When Ti2VHfO8 (Pmm2) is calculated with DFT-r2SCAN (remark: doubtful), the largest local magnetic moment (spin contribution) is 0.856 Bohr magnetons.